First-principles data

When the reaction Ti(cyclo[CCHCHCHCH])Cl3* → TiCl3* + cyclo[CCHCHCHCH]* on Si-terminated C49-TiSi2(021) (axes a < c < b) is calculated with RPBE//rev-vdW-DF2 (remark: the saddle has no imaginary mode on a rigid slab; a much lower path may exist; DFT didn't follow the whole path), the activation barrier relative to the adsorbed reactant is 1.45 eV.
We ran LC-ωPBE-D3(BJ)/SMD//B3LYP-D4 on the aqueous cleavage of the Si-Si bond of SiF3-SiH2PH2 (a cluster model of phosphorus-doped silicon) by F⁻ (3 extra explicit H2O, [etchant] = 1 M, associative pathway) (remark: this method missed its lab check; no saddle was found, so a constrained structure stands in for it) and found that its G(TS1) − G(separated reactants) for Si–F formation at 25 °C is 30.2 kJ/mol.
When the reaction O-H* + ZnEt2 → O-ZnEt* + C2H6 (first ligand exchange) on hydroxylated hexagonal La₂O₃(0001) surface with 10.0 OH/nm² (surface cell area 1.20 nm²) is calculated with transition-state theory on ωB97M-V//r2SCAN+rVV10 (remark: r2SCAN+rVV10 missed its lab check on barriers), the log10 of the rate constant in s⁻¹ from the adsorbed state at 100 °C is -0.3, the log10 of the rate constant in s⁻¹ from the adsorbed state at 200 °C is 2.3, the log10 of the rate constant in s⁻¹ from the adsorbed state at 300 °C is 4.0 and the log10 of the rate constant in s⁻¹ from the adsorbed state at 400 °C is 5.2.
When AlN (F4̄3m) (fully relaxed (111)[1̄1̄2] shear deformation) is calculated with HSE06 on r2SCAN geometries (remark: the same calculation in r2SCAN missed its lab check; in r2SCAN an instability sets in before the peak), the estimated ideal shear strength (ISS) at the peak strain from r2SCAN is 36.6 GPa.
We ran GGA-PBEsol on the band of the bend of OH bonded to Ga and In (mixed with the bend of NH bonded to C and Si; the lower in wavenumber of 2 such; one mode per cell) at the reacting site before the step O-SiH2(NHtBu)* + H2O → O-SiH2(OH)* + tBuNH2 (earlier: SiH2(NHtBu)2 binds at O-H and loses NHtBu as tBuNH2) on amorphous InGaZnO₄ with a surface OH density of 6.9 nm⁻² (1.2 nm² supercell) (remark: not checked against measurements; one small patch, and a learned potential made the glass) and found that its IR band intensity per simulation cell (electric field along the surface normal) is 53 km/mol.
When Hf_Ti in a-Ru₅₀Ti₅₀ (average over sites) is calculated with r²SCAN (remark: not checked against measurements; a learned potential made the glass; some hops don't start from their lowest state; only 1 site gave a value; sites were chosen for an easy hop of the host's atom), the E_b(solute–V_Ti), neighbouring pair, positive for attraction is -0.05 eV and the migration energy for exchange with a neighbouring Ti vacancy is 0.50 eV.
When the gas-phase dissociative electron attachment e⁻ + BBr3(NHMe2) → BBr2(NHMe2) + Br⁻ is calculated with PBE0-D3(BJ)//ωB97X-D3(BJ) (remark: not checked against measurements), the 0 K thermochemical threshold energy is 0.79 eV.
When interstitial O near the interfaces of the Si(001)/SiO₂/HfO₂ stack (0.8 Å into the Si from interface 1, the upper (001) face of Si against SiO₂, bonded to 2 Si at charge 0, bonded to 2 Si at charge -2) is calculated with HSE (remark: one site in one model; its depth differs with its charge; this method missed its lab check), the a_iso (17O, atom with the most spin, q = -1) is -60.8 MHz.
When the gas-phase reaction of Rh(CH₂CHCH₂)(CO) with HBr giving the oxidative-addition product RhH(CH₂CHCH₂)Br(CO) is calculated with ωB97X-D3(BJ), the Br···H distance for the cleaved bond in the product is 2.98 Å, the Br-H Mayer BO (cleaved bond, product) is 0.02, the interatomic distance R(Rh-Br) of the newly created bond in the product is 2.45 Å, the Rh–Br Mayer bond order in the product (new bond) is 0.83, the interatomic distance R(Rh-H) of the newly created bond in the product is 1.49 Å and the Rh–H Mayer bond order in the product (new bond) is 0.93.
We ran r2SCAN+rVV10 on rescaled rev-vdW-DF2 geometries on substitutional Zr at the Si site 1.4 Å below the Si-terminated (011) surface of MnP-type RhSi (axis convention b < a < c) (remark: the same calculation in rev-vdW-DF2 missed its lab check on pure metals; a whole plane shifted sideways, so it may depend on the slab's size; reference state: a whole plane shifted sideways, so it may depend on the slab's size) and found that its segregation energy relative to the equivalent site 4.2 Å below the surface (negative if this site is favored) is -0.10 eV.
When a Mn_Zn center in OZn (charge 0, spin 5/2, about C3v symmetry, nucleus: Mn with 4 O at 2.03 to 2.04 Å, part of the defect and with the most spin) is calculated with PBEsol on HSE06 geometries (remark: not checked against measurements), the C_Q(⁵⁵Mn) is 3.81 MHz.
When the reaction Ru(C6H6)(tmm)* + O* → Ru(CH2C(CH)CH2)(C6H6)* + OH* on Ru(0001) precovered with 10.1 O per nm² (1.59 nm² cell, tmm: trimethylenemethane) is calculated with r2SCAN+rVV10//rev-vdW-DF2 (remark: the same calculation in rev-vdW-DF2 missed its lab check on clean surfaces' barriers), the activation barrier from reactants adsorbed at infinite separation is 1.08 eV.